Computed values

| formula | symmetry | system | functional | remark | ΔE relative to the CuPt-type structure [meV/atom] |
|---|---|---|---|---|---|
| TaCu | Pm-3m | started as CsCl type | MS2 | doubtful: it includes the strain energy of another functional's geometry | -113.2 |